Simulation summary

R8 Ge (space group R-3, no. 148), (10-10) facet, 6.4 Å film, hydrogen-capped; DFT (PBEsol); electron affinity: 3.90 eV
Hf3SeS4Te, sheet; r2SCAN meta-GGA; electron affinity: 4.95 eV